DFT results

formula, space group, system, theory, result
trigonal InGa3Se3S, P3m1, +4.5% shear strain between [11-20] and [0001], PBE+D3(BJ), mean distance to the nearest neighbour 2.487 Å; shortest distance from Se to its first shell of neighbours 2.484 Å; longest distance from Se to its first shell of neighbours 2.608 Å
rhombohedral ordered InP0.2Sb0.8, R3m, +4.5% shear strain between [0001] and [1-100], PBE, mean distance to the nearest neighbour 2.776 Å; shortest distance from P to its first shell of neighbours 2.592 Å; longest distance from P to its first shell of neighbours 2.763 Å
monoclinic Pb5CdTe6, C2/m, "+4.5% uniaxial strain along [010], other dimensions held", PBE, mean distance to the nearest neighbour 3.164 Å; shortest distance from Cd to its first shell of neighbours 3.017 Å; longest distance from Cd to its first shell of neighbours 3.257 Å
monoclinic GeSiN2O, Cc, "+3% biaxial strain in the (001) plane, other dimensions held", PBE, mean distance to the nearest neighbour 1.724 Å; shortest distance from O to its first shell of neighbours 1.651 Å; longest distance from O to its first shell of neighbours 1.804 Å
trigonal TiMoSeTe3, P3m1, "-4.5% uniaxial strain along [11-20], other dimensions held", rev-vdW-DF2, mean distance to the nearest neighbour 2.669 Å; shortest distance from Se to its first shell of neighbours 2.550 Å; longest distance from Se to its first shell of neighbours 2.580 Å
orthorhombic CdZn3Se3Te, Pmm2, +5.4% shear strain between [010] and [100], PBE, mean distance to the nearest neighbour 2.549 Å; shortest distance from Se to its first shell of neighbours 2.507 Å; longest distance from Se to its first shell of neighbours 2.673 Å
Ge, -, sheet, PBE, mean distance to the nearest neighbour 2.365 Å; height between the outermost atoms 0.000 Å; lattice constant a 4.097 Å; mean distance from the Ge site to its 3 nearest neighbours 2.365 Å
wurtzite AlSb, P63mc, "+1% biaxial strain in the (0001) plane, other dimensions held", PBE, mean distance to the nearest neighbour 2.716 Å; shortest distance from Sb to its first shell of neighbours 2.716 Å; longest distance from Sb to its first shell of neighbours 2.717 Å
tetragonal In2BiF, P4/nmm, "-2.4% biaxial strain in the (001) plane, other dimensions held", PBE+D3(BJ), mean distance to the nearest neighbour 2.784 Å; shortest distance from F to its first shell of neighbours 2.455 Å; longest distance from F to its first shell of neighbours 2.455 Å
hexagonal WS2 (tungsten disulfide), P63/mmc, on the lattice of WSe2, rev-vdW-DF2, mean distance to the nearest neighbour 2.449 Å; mean distance from the S site to its 3 nearest neighbours 2.449 Å
hexagonal SnMoS4, P-6m2, "+4.5% uniaxial strain along [0001], other dimensions held", PBE+D3(BJ), mean distance to the nearest neighbour 2.503 Å; shortest distance from Mo to its first shell of neighbours 2.458 Å; longest distance from Mo to its first shell of neighbours 2.458 Å
tetragonal ordered Sc0.6Al0.4N, I4/mmm, +2.25% shear strain between [110] and [001], PBEsol, mean distance to the nearest neighbour 2.112 Å; shortest distance from N to its first shell of neighbours 2.087 Å; longest distance from N to its first shell of neighbours 2.314 Å